Task: estimate the PBE result for RuCo2PtSi8 (#160).
Answer: ΔH_f -0.41 eV/atom

Task: estimate the PBE result for HfZrSi2O8 (Pm).
Answer: ΔH_f -2.93 eV/atom

Q: What does SevenNet-l3i5 (machine-learned potential) give for MnNiBi2 (P-3m1)?
A: The ΔH_f is 0.07 eV/atom.

Q: What does PBE+D3(BJ) give for platinum disulfide (#164)?
A: The ΔH_f is -0.46 eV/atom.
Experiment gives it a formation enthalpy of -108.8 kJ/mol.

Task: estimate the PBE+U result for wolframite-type manganese molybdate.
Answer: ΔH_f -2.12 eV/atom
As measured, MnMoO4 (C2/m) has a formation enthalpy of -284.8 kcal/mol (298 K, solution calorimetry).

Q: What does RPBE give for Ti4FeIr2Ni (R-3m) (remark: doubtful: it includes the strain energy of another functional's geometry)?
A: The ΔH_f is -0.61 eV/atom.

Q: What does PBEsol give for Ag3Zn3SnGe (Pm)?
A: The ΔH_f is 0.07 eV/atom.

Q: What does PBE+D3(BJ) give for Ru2Br3I3 (Amm2)?
A: The ΔH_f is -0.45 eV/atom.

Task: estimate the AM05 result for Ba2Ge2Se3Te3 (Cm) (remark: doubtful: it includes the strain energy of another functional's geometry).
Answer: ΔH_f -0.70 eV/atom

Task: estimate the PBE+U result for Sr2Mn2VF12 (#2).
Answer: ΔH_f -3.44 eV/atom

Task: estimate the LDA result for Cd2ZnS2Se (Cm).
Answer: ΔH_f -0.68 eV/atom

Q: What does r2SCAN give for InGaO3 (#155) (remark: doubtful: it includes the strain energy of another functional's geometry)?
A: The ΔH_f is -1.93 eV/atom.

Task: estimate the PET-OMat-S (machine-learned potential) result for a sheet of W2S3Se.
Answer: ΔH_f -0.76 eV/atom

Task: estimate the PBE result for WSb2 (#43).
Answer: ΔH_f 0.37 eV/atom

Q: What does PET-OMat-S (machine-learned potential) give for ordered Hf0.5Ti0.5Si1.5Ge0.5 (#8)?
A: The ΔH_f is -0.51 eV/atom.

Task: estimate the PBE result for In2GaAs3 (#44).
Answer: ΔH_f -0.27 eV/atom